Simulation summary

InGa2Al2BAs6 (Cm) by SOGGA11 => ΔE_mix vs. Cm Ga3Al2BAs6 and Cm In3Al2BAs6 2.753 meV atom⁻¹